DFT results

Within HSE06-D3(BJ) on r²SCAN+rVV10 geometries, a lone CH4 molecule on free-standing monolayer h-BN with a 10-atom double-hexagon pore, one H bonded to each of its 8 edge atoms (relaxed defect has inequivalent sides, one taken as the top) (remark: r2SCAN+rVV10 missed its lab check on the few such cases measured) is found to have an adsorption energy (in its physisorption well on the upper side on the way in, negative if bound) of -0.111 eV. The reaction GaH(g) → GaH* (adsorption of a growth species) on H-passivated InN(0001) (2×2) surface with N adatoms (A = 1.30 nm² per surface cell) was studied in rev-vdW-DF2//r²SCAN+rVV10 (remark: not checked against measurements; a bond of the slab itself opens), where its E_ads (negative for exothermic adsorption) equals -2.24 eV. Within RPBE on rescaled rev-vdW-DF2 geometries, S adsorbed on Al/Ru-terminated RuAl(110) (1.3 S/nm², most stable site) (remark: the same calculation in rev-vdW-DF2 missed its lab check on pure metals) is found to have a sulfur chemisorption energy (gas reference: H2S minus H2, exothermic negative) of -1.75 eV. The reaction GaCH3(g) → GaCH3* (adsorption of a growth species) on clean AlSb(110) (1.61 nm² cell) was studied in r²SCAN+rVV10 (remark: not checked against measurements), where its E_ads (negative for exothermic adsorption) equals -1.85 eV. The reaction GaH(g) → GaH* (adsorption of a growth species) on clean AlN(000-1) surface with aluminum adatoms in a (2×2) arrangement (A = 1.00 nm² per surface cell) was studied in r²SCAN+rVV10 (remark: not checked against measurements; a bond of the slab itself opens), where its E_ads (negative for exothermic adsorption) equals -2.43 eV. atomic S on the stepped Ru(10-15) surface (1.0 S atoms/nm², most stable site) was studied in RPBE on rescaled rev-vdW-DF2 geometries (remark: the same calculation in rev-vdW-DF2 missed its lab check on pure metals), where its sulfur chemisorption energy (gas reference: H2S minus H2, exothermic negative) equals -2.28 eV.